First-principles data

At the r²SCAN level, gallium(III) arsenate in #82 shows a density-of-states mass of the electrons of 0.51 mₑ, an electron mass in the lightest direction of 0.48 mₑ, an electron mass in the heaviest direction of 0.53 mₑ, an electrons' distance to the next band at their edge of 4.45 eV, a density-of-states mass of the holes of 14.58 mₑ and a hole mass in the lightest direction of 7.22 mₑ.